formula  space group  case  method  mean atomic volume [Å³ per atom]
YZr3  P4/mmm  -  r2SCAN+SOC  25.5
Ru3Ni  Pmm2  -  MACE-MPA-0 (machine-learned potential)  13.2
V7Mo  I4/mmm  -  HSE  13.3
Ga4NP3  P-4m2  -  r²SCAN  17.7
Y3ScPt4  P4/mmm  -  PET-OMat-S (machine-learned potential)  20.6
LiCdAs  P6_3mc  -  r²SCAN  20.6
Pt5Ge  C2/m  -  HSE  15.2
BiSb3S4Te2  Cm  +1% uniaxial strain along [010]  rVV10  28.4
Al2PSb  Pmc2_1  -1.2% [001] uniaxial strain  GGA-PBEsol  24.3
PdAg5  Cmmm  +0.8% biaxial strain parallel to (100)  EAM (force field)  16.7
BaCuInSn2  Imm2  -  optB88-vdW  27.2
SrCaPb2TeS3  Pm  -  HSE  28.7